Calculated properties

Task: estimate the DFT (r2SCAN) result for Zr2CaCN2 (space group P-3m1).
Answer: ΔH_f -1.49 eV atom⁻¹